InP (indium phosphide) (R-3m, rhombohedral) by HSE06@PBE => calculated smallest direct gap 1.098 eV; vs expt.: InP (zinc blende, F-43m): band gap 1.34 eV (300 K)